First-principles data

CdO5Zn4 in I-4 / an optimally tuned hybrid (PBE-based, with a spin-orbit correction) / excess of the minimum direct energy gap over Eg as predicted by the optimally tuned hybrid 0.00 eV